First-principles data

r²SCAN gives a Ga atom (bonded to 4 O; 3.28 Å from the defect) at interstitial H (charge -1; as a hydroxyl; nearest metals Zn at 2.3 Å, Zn at 2.5 Å, Zn at 2.6 Å, In at 2.7 Å and Ga at 3.3 Å) in amorphous InGaZnO4 (remark: not checked against measurements; a learned potential made the glass; it may ionize in a larger cell; metals trap two of the electrons, and in HSE06 such forms are almost never as stable as charge +1; without the cell's charged background, about 0.2 eV higher per unit of positive charge; with the core hole its sign may differ) an initial-state contribution to the Ga 1s binding energy shift from the average over Ga atoms in the defect-free film of -0.22 eV and a defect-induced initial-state shift in the Ga 1s binding energy of the same atom of -0.19 eV.
r²SCAN gives a Ga atom (bonded to 4 O; 3.03 Å from the defect) at an O vacancy (charge +2; the missing O was bonded to 3 Ga; nearest metals Ga at 1.7 Å, Ga at 2.0 Å, Ga at 2.0 Å, Ga at 3.0 Å and Ga at 3.5 Å) in amorphous Ga2O3 (remark: not checked against measurements; a learned potential made the glass; includes a lasting rearrangement of the glass; without the cell's charged background, about 0.2 eV higher per unit of positive charge; with the core hole its sign may differ) an initial-state contribution to the Ga 1s binding energy shift from the average over Ga atoms in the defect-free film of 0.38 eV and a defect-induced initial-state shift in the Ga 1s binding energy of the same atom of -0.08 eV.
r²SCAN predicts that a Ga atom (bonded to 4 O; 3.25 Å from the defect) at an O vacancy holding one H (charge +1; as H on metal; the missing O was bonded to 1 In, 1 Ga and 1 Zn; nearest metals Ga at 1.6 Å, In at 2.1 Å, Zn at 2.4 Å, Zn at 3.2 Å and Zn at 3.3 Å) in amorphous In-Ga-Zn oxide (In:Ga:Zn = 1:1:2) (remark: not checked against measurements; a learned potential made the glass; without the cell's charged background, about 0.2 eV higher per unit of positive charge; with the core hole its sign may differ) has an initial-state contribution to the Ga 1s binding energy shift from the average over Ga atoms in the defect-free film of -0.33 eV and a defect-induced initial-state shift in the Ga 1s binding energy of the same atom of -0.04 eV.
r²SCAN gives a Ga atom (bonded to 4 O; 3.49 Å from the defect) at interstitial H (charge +1; as a hydroxyl; nearest metals In at 2.6 Å, In at 2.7 Å, Zn at 2.9 Å, In at 3.2 Å and In at 3.3 Å) in amorphous In-Ga-Zn oxide (In:Ga:Zn = 4:2:3) (remark: not checked against measurements; a learned potential made the glass; without the cell's charged background, about 0.2 eV higher per unit of positive charge; with the core hole its sign may differ) an initial-state contribution to the Ga 1s binding energy shift from the average over Ga atoms in the defect-free film of -0.01 eV and a defect-induced initial-state shift in the Ga 1s binding energy of the same atom of 0.03 eV.
r²SCAN gives a Ga atom (neighbours O at 1.85, 1.93, 2.02 and 2.03 Å; H at 1.61 Å; nearest metal Ga at 2.72 Å; 1.61 Å from the defect) at an O vacancy holding one H (charge +1; as H on metal; the missing O was bonded to 3 Ga; nearest metals Ga at 1.9 Å, Ga at 2.4 Å, Ga at 2.6 Å, Ga at 3.0 Å and Zn at 3.3 Å) in Ga-Zn-O in the amorphous phase (Ga:Zn at. ratio 2:1) (remark: not checked against measurements; a learned potential made the glass; includes a lasting rearrangement of the glass; without the cell's charged background, about 0.2 eV higher per unit of positive charge; with the core hole its sign may differ) an initial-state contribution to the Ga 1s binding energy shift from the average over Ga atoms in the defect-free film of -0.78 eV and a defect-induced initial-state shift in the Ga 1s binding energy of the same atom of -0.35 eV.
r²SCAN gives a Ga atom (bonded to 4 O; 3.26 Å from the defect) at an O vacancy (charge 0; the missing O was bonded to 3 Ga; nearest metals Ga at 1.4 Å, Ga at 1.6 Å, Ga at 3.3 Å, Zn at 3.3 Å and Zn at 3.3 Å) in non-crystalline In–Ga–Zn oxide with [In]:[Ga]:[Zn] = 1:3:2 (remark: not checked against measurements; a learned potential made the glass; with the core hole its sign may differ) an initial-state contribution to the Ga 1s binding energy shift from the average over Ga atoms in the defect-free film of -0.11 eV and a defect-induced initial-state shift in the Ga 1s binding energy of the same atom of -0.17 eV.
r²SCAN predicts that a Ga atom (bonded to 5 O; 2.50 Å from the defect) at an O vacancy holding two H (charge +2; as one H on metal and a hydroxyl; the missing O was bonded to 3 Ga; nearest metals Ga at 1.8 Å, Ga at 1.9 Å, Ga at 2.2 Å, Ga at 3.4 Å and Ga at 3.7 Å) in Ga-Zn-O in the amorphous phase (Ga:Zn at. ratio 5:1) (remark: not checked against measurements; a learned potential made the glass; without the cell's charged background, about 0.2 eV higher per unit of positive charge; with the core hole its sign may differ) has an initial-state contribution to the Ga 1s binding energy shift from the average over Ga atoms in the defect-free film of -0.37 eV and a defect-induced initial-state shift in the Ga 1s binding energy of the same atom of 0.48 eV.
r²SCAN gives a Ga atom (bonded to 4 O; 3.51 Å from the defect) at an O vacancy (charge 0; the missing O was bonded to 4 Zn; nearest metals Zn at 1.7 Å, Zn at 1.8 Å, Zn at 2.0 Å, Zn at 2.1 Å and Zn at 2.8 Å) in amorphous In-Ga-Zn oxide (In:Ga:Zn = 1:1:4) (remark: not checked against measurements; a learned potential made the glass; with the core hole its sign may differ) an initial-state contribution to the Ga 1s binding energy shift from the average over Ga atoms in the defect-free film of -0.13 eV and a defect-induced initial-state shift in the Ga 1s binding energy of the same atom of 0.03 eV.
r²SCAN gives a Ga atom (neighbours O at 1.85, 1.89, 1.92, 2.06 and 2.30 Å; nearest metal Zn at 3.05 Å; 2.83 Å from the defect) at interstitial H (charge +1; as a hydroxyl; nearest metals Zn at 2.5 Å, In at 2.7 Å, Ga at 2.8 Å, Ga at 3.0 Å and In at 3.1 Å) in amorphous In-Ga-Zn oxide (In:Ga:Zn = 3:1:2) (remark: not checked against measurements; a learned potential made the glass; the structure isn't a minimum in HSE06; without the cell's charged background, about 0.2 eV higher per unit of positive charge; with the core hole its sign may differ) an initial-state contribution to the Ga 1s binding energy shift from the average over Ga atoms in the defect-free film of 0.59 eV and a defect-induced initial-state shift in the Ga 1s binding energy of the same atom of 0.40 eV.
r²SCAN gives a Ga atom (neighbours O at 1.81, 1.84 and 1.87 Å; H at 1.58 Å; nearest metal Zn at 2.93 Å; 1.58 Å from the defect) at interstitial H (charge -1; as H on metal; nearest metals Ga at 1.6 Å, Ga at 2.0 Å, Zn at 2.6 Å, Zn at 3.1 Å and In at 3.3 Å) in non-crystalline In–Ga–Zn oxide with [In]:[Ga]:[Zn] = 2:1:3 (remark: not checked against measurements; a learned potential made the glass; usually not the lowest form at this charge; without the cell's charged background, about 0.2 eV higher per unit of positive charge; with the core hole its sign may differ) an initial-state contribution to the Ga 1s binding energy shift from the average over Ga atoms in the defect-free film of -0.10 eV and a defect-induced initial-state shift in the Ga 1s binding energy of the same atom of 0.00 eV.
r²SCAN gives a Ga atom (bonded to 4 O; 3.42 Å from the defect) at interstitial H (charge -1; as a hydroxyl; nearest metals Zn at 2.4 Å, Ga at 2.5 Å, Zn at 2.6 Å, Ga at 2.7 Å and Zn at 2.7 Å) in amorphous In-Ga-Zn oxide (In:Ga:Zn = 1:2:1) (remark: not checked against measurements; a learned potential made the glass; it may ionize in a larger cell; metals trap two of the electrons, and in HSE06 such forms are almost never as stable as charge +1; without the cell's charged background, about 0.2 eV higher per unit of positive charge; with the core hole its sign may differ) an initial-state contribution to the Ga 1s binding energy shift from the average over Ga atoms in the defect-free film of 0.08 eV and a defect-induced initial-state shift in the Ga 1s binding energy of the same atom of -0.02 eV.
r²SCAN predicts that a Ga atom (bonded to 5 O; 2.79 Å from the defect) at interstitial H (charge +1; as a hydroxyl; nearest metals In at 2.6 Å, Ga at 2.6 Å, In at 2.7 Å, Ga at 2.8 Å and In at 2.8 Å) in non-crystalline In–Ga–Zn oxide with [In]:[Ga]:[Zn] = 2:1:1 (remark: not checked against measurements; a learned potential made the glass; without the cell's charged background, about 0.2 eV higher per unit of positive charge; with the core hole its sign may differ) has an initial-state contribution to the Ga 1s binding energy shift from the average over Ga atoms in the defect-free film of 0.41 eV and a defect-induced initial-state shift in the Ga 1s binding energy of the same atom of 0.14 eV.